{"formula": "SnTi3C2Se2", "sg": "P3m1", "case": "at 4 GPa", "xc": "DFT-PBEsol", "DOS within ~0.2 eV of E_F [states/eV per atom]": 0.362}
{"formula": "trigonal PbGe8Si3", "sg": "P3m1", "xc": "MACE-MPA-0 (machine-learned potential)", "remark": "without LO-TO splitting", "highest optical phonon frequency at Γ [1/cm]": 349}
{"formula": "Cr3Se4", "sg": "P-1", "case": "-1.5% biaxial strain in the (001) plane", "xc": "PET-OMat-S (machine-learned potential)", "remark": "doubtful", "strain energy [meV atom⁻¹]": 3.104, "average in-plane normal stress (+ tensile, − compressive) [GPa]": -1.657}
{"formula": "tetragonal KHBr2", "sg": "I4/mcm", "xc": "DFT-r2SCAN", "m_h* (harmonic average over directions) [m_0]": 1.068}